Calculated properties

Within GGA-PBEsol, hexagonal Hf1 Ni6 Ta1 [P-6m2, #187] is found to have a mean atomic volume of 12.1 Å^3/atom.
Within r²SCAN, AlGaN2 [P4/mmm] (+0.5% uniaxial strain along [110]) is found to have a static dielectric constant κ of 29.7.